At the r2SCAN level, a Co electrode on HfSiO4 (remark: a learned potential made the glass) shows a workfunction of the detached gate metal of 4.394 eV and an unrelaxed W_sep of 1.235 J/m².
According to r2SCAN, an Al electrode on HfSiO4 (remark: a learned potential made the glass) has a workfunction of the detached gate metal of 4.145 eV and an unrelaxed W_sep of 1.370 J/m².
At the r2SCAN level, crystalline HfYC2 on amorphous ZrO2 with 2 O/nm² between them (remark: a learned potential made the glass) shows a workfunction of the detached gate metal of 4.294 eV and an unrelaxed W_sep of 4.107 J/m².
According to r2SCAN, a largely disordered Re3Ca electrode on ZrO2 (remark: a learned potential made the glass) has a workfunction of the detached gate metal of 3.067 eV and an unrelaxed W_sep of 4.170 J/m².
According to r2SCAN, crystalline AuW on amorphous HfO2 with 2 O/nm² between them (remark: a learned potential made the glass) has a workfunction of the detached gate metal of 5.566 eV and an unrelaxed W_sep of 3.094 J/m².
At the r2SCAN level, a crystalline Hf3ZrC4 electrode on ZrO2 (remark: a learned potential made the glass) shows a workfunction of the detached gate metal of 3.946 eV and an unrelaxed W_sep of 2.062 J/m².
According to r2SCAN, a Cd3Co electrode on Al2O3 (remark: a learned potential made the glass) has a workfunction of the detached gate metal of 3.869 eV and an unrelaxed W_sep of 0.647 J/m².
According to r2SCAN, a largely disordered Sr3Ti electrode on HfO2 (remark: a learned potential made the glass) has a workfunction of the detached gate metal of 2.741 eV and an unrelaxed W_sep of 3.518 J/m².
According to r2SCAN, a crystalline Nb3HfN4 electrode on ZrO2, with 7 O/nm² at the interface (remark: a learned potential made the glass) has a workfunction of the detached gate metal of 6.352 eV.
At the r2SCAN level, a CdNb electrode on HfO2 (remark: a learned potential made the glass) shows a workfunction of the detached gate metal of 3.793 eV and an unrelaxed W_sep of 0.938 J/m².
According to r2SCAN, a MnSb electrode on Al2O3 (remark: a learned potential made the glass) has a workfunction of the detached gate metal of 4.438 eV and an unrelaxed W_sep of 0.122 J/m².
According to r2SCAN, a crystalline Mo3NbN4 electrode on HfSiO4 (remark: a learned potential made the glass) has a workfunction of the detached gate metal of 3.467 eV and an unrelaxed W_sep of 1.168 J/m².